Crystal  System  Functional  Remark  Fermi level above the 4H-SiC VBM at which charge states -1 and -2 have equal formation energy [eV]  Thermodynamic charge-transition level ε(-1/-2) below the conduction-band minimum of 4H-SiC [eV]  (-1/-2) charge transition level above the a-SiO2 VBM [eV]  Depth of the (-1/-2) defect level below the conduction band edge of amorphous SiO2 [eV]  Fermi level above the 4H-SiC VBM at which charge states -2 and -3 have equal formation energy [eV]  Thermodynamic charge-transition level ε(-2/-3) below the conduction-band minimum of 4H-SiC [eV]
Si vacancy near the interface of SiO2 on the polar faces of 4H-SiC (model 4)  6.4 Å into the 4H-SiC from interface 2, the C face, (000-1), of 4H-SiC against SiO2, at a site bonded to 4 C  DFT-HSE06  one site in one model; this method missed its lab check  2.45  0.68  4.99  2.48  2.81  0.32